Calculated properties

With PBEsol+SOC, we obtain for monoclinic VY4P2Se (space group P2/m, no. 10) a density of states within about 0.2 eV of the Fermi energy of 0.482 states/eV per atom, a max. atomic spin moment ms of 2.882 μ_B and a largest absolute orbital contribution to an atom's magnetic moment of 0.027 μ_B.